{"compound": "hexagonal molybdenum(IV) telluride", "system": "Ca_Mo center", "method": "HSE", "transition level ε(0/−) measured from the VBM [eV]": 0.10, "transition level ε(0/−) measured down from the CBM [eV]": 1.11, "transition level ε(−/2−) measured from the VBM [eV]": 0.81, "transition level ε(−/2−) measured down from the CBM [eV]": 0.40}
{"compound": "diamond (carbon)", "system": "Co_C center, total magnetic moment 1 μB for q = 0 and 2 μB for q = -1", "method": "HSE", "transition level ε(0/−) measured from the VBM [eV]": 3.26, "transition level ε(0/−) measured down from the CBM [eV]": 2.03}
{"compound": "zinc(II) oxide (ZnO)", "system": "Zn-site vanadium, total magnetic moment 1 μB for q = +2 and 2 μB for q = +1", "method": "DD-r²SCAN", "transition level ε(2+/+) measured from the VBM [eV]": 1.58, "transition level ε(2+/+) measured down from the CBM [eV]": 1.77}
{"compound": "β-trisilicon tetranitride", "system": "Vac_N–Hf_Si pair, 3-fold Si-coordinated N site, mean distance 1.73 Å, total magnetic moment 1 μB for q = +2 and 0 μB for q = +1", "method": "r²SCAN", "remark": "one charge is never the lowest (negative U); one charge would lose its carrier to a band; this method missed its lab check", "transition level ε(2+/+) measured from the VBM [eV]": -0.44, "transition level ε(2+/+) measured down from the CBM [eV]": 5.42}
{"compound": "hafnium orthosilicate (HfSiO4)", "space_group": "No. 141", "system": "Si_Hf–Si_Hf pair, lowest-energy configuration for each charge state", "method": "HSE", "remark": "not checked against measurements", "transition level ε(0/2−) measured from the VBM [eV]": 4.05, "pressure dependence of the (0/-2) level above EV, d(ET − EV)/dP [meV/GPa]": 68, "pressure coefficient of the depth of the (0/-2) charge transition level below the conduction band edge [meV/GPa]": -44}
{"compound": "rhombohedral lanthanum aluminum oxide", "space_group": "No. 167", "system": "Cl_i center", "method": "DD-RSH-CAM", "remark": "a lower state may be missing; r2SCAN misplaces the host's 4f levels; the carriers may be the host's own; a charge may not be stable; the host's gap may be too wide; the guest may have taken a host atom's site; this method missed its lab check", "transition level ε(2+/+) measured from the VBM [eV]": 1.21, "transition level ε(2+/+) measured down from the CBM [eV]": 5.21}
{"compound": "hafnium zirconate (HfZrO4)", "space_group": "No. 7", "system": "W_Hf–Al_Zr pair, atomically ordered alloy, global-minimum geometry for each charge state q", "method": "DD-r²SCAN", "remark": "its two charges lie on unlike sites or axes; not checked against measurements", "transition level ε(0/−) measured from the VBM [eV]": 4.07, "pressure dependence of the (0/-1) level above EV, d(ET − EV)/dP [meV/GPa]": 23, "pressure coefficient of the depth of the (0/-1) charge transition level below the conduction band edge [meV/GPa]": -9}
{"compound": "3C-SiC", "space_group": "F-43m", "system": "Ag on Si's site, net spin 2 μB at charge -1 and 1 μB at charge -2", "method": "HSE", "remark": "the spin is unsure", "transition level ε(−/2−) measured from the VBM [eV]": 2.06, "transition level ε(−/2−) measured down from the CBM [eV]": 0.17}